Computed values

When a neutral barium vacancy (V$_{\mathrm{Ba}}$) in rock-salt barium sulfide (32-atom cell) is calculated with GGA-PBE (remark: doubtful: the moment doesn't fit the electron count, so bands are partly filled on this k-mesh), the net magnetic moment of the simulation cell (spin only) is 1.355 μ_B and the maximum site-projected spin moment is 0.125 μ_B.

We ran GGA-PBE on a selenium substitutional on iodine (Se$_{\mathrm{I}}$) in ordered Rb$_{0.75}$Cs$_{0.25}$Cl$_{0.75}$I$_{0.25}$ [#221] (1 in 4) and found that its net magnetic moment of the simulation cell (spin only) is 0.998 μ_B and its maximum site-projected spin moment is 0.486 μ_B.

We ran GGA-PBEsol on a neutral selenium vacancy (V$_{\mathrm{Se}}$) in ordered CaTe$_{0.75}$Se$_{0.25}$ [#221] (32-atom cell) (remark: doubtful: the moment doesn't fit the electron count, so bands are partly filled on this k-mesh) and found that its net magnetic moment of the simulation cell (spin only) is 1.333 μ_B and its maximum site-projected spin moment is 0.024 μ_B.

We ran GGA-PBE on a neutral gallium vacancy (V$_{\mathrm{Ga}}$) in ordered In$_{0.5}$AlGa$_{0.5}$O$_3$ [#146] (40-atom cell) and found that its net magnetic moment of the simulation cell (spin only) is 3 μ_B and its maximum site-projected spin moment is 0.364 μ_B.

We ran r²SCAN on a neutral Y vacancy in NaYS2 [R-3m] (28-atom cell) and found that its net magnetic moment of the simulation cell (spin only) is 3.001 μ_B and its maximum site-projected spin moment is 0.268 μ_B.

We ran PBE+D3(BJ) on a lead substitutional on indium (Pb$_{\mathrm{In}}$) in ordered In$_{0.25}$Ga$_{0.75}$Se$_{0.75}$S$_{0.25}$ [#156] (under +2% of biaxial strain in the (0001) plane (on the ordered crystal's own axes), 1 in 4) (remark: doubtful: the moment doesn't fit the electron count, so bands are partly filled on this k-mesh) and found that its net magnetic moment of the simulation cell (spin only) is 0.667 μ_B and its maximum site-projected spin moment is 0.099 μ_B.

We ran GGA-PBE on a neutral cobalt self-interstitial (Co$_{\mathrm{i}}$) in Zr$_4$Co$_4$BiSb$_3$ [#215] (24-atom cell) (remark: doubtful: the moment doesn't fit the electron count, so bands are partly filled on this k-mesh) and found that its net magnetic moment of the simulation cell (spin only) is 2.259 μ_B and its maximum site-projected spin moment is 1.286 μ_B.

We ran LDA on a substitutional phosphorus dopant (P$_{\mathrm{C}}$) in a sheet of carbon (C) (1 in 32) (remark: doubtful: the moment doesn't fit the electron count, so bands are partly filled on this k-mesh) and found that its net magnetic moment of the simulation cell (spin only) is 0.767 μ_B and its maximum site-projected spin moment is 0.047 μ_B.

We ran GGA-PBEsol on a manganese substitutional on zinc (Mn$_{\mathrm{Zn}}$) (site 2 of 2) in MgCdZn$_4$O$_6$ [#25] (1 in 8) and found that its net magnetic moment of the simulation cell (spin only) is 4.94 μ_B and its maximum site-projected spin moment is 4.196 μ_B.

We ran GGA-PBEsol on P substituting for Si (site 1 of 6) in Ge5Si3 [P3m1] (1 in 18) (remark: doubtful) and found that its net magnetic moment of the simulation cell (spin only) is 0.299 μ_B and its maximum site-projected spin moment is 0.018 μ_B.

When a chlorine substitutional on sulfur (Cl$_{\mathrm{S}}$) (site 1 of 4) in ordered In$_{0.25}$Ga$_{0.75}$S [#156] (1 in 16) is calculated with PBE+D3(BJ) (remark: doubtful: the moment doesn't fit the electron count, so bands are partly filled on this k-mesh), the net magnetic moment of the simulation cell (spin only) is 0.556 μ_B and the maximum site-projected spin moment is 0.068 μ_B.

We ran GGA-PBE on a neutral silicon vacancy (V$_{\mathrm{Si}}$) in ordered Ge$_{0.5}$Si$_{0.5}$O$_2$ [#65] (24-atom cell) (remark: doubtful: the moment doesn't fit the electron count, so bands are partly filled on this k-mesh) and found that its net magnetic moment of the simulation cell (spin only) is 3.66 μ_B and its maximum site-projected spin moment is 0.423 μ_B.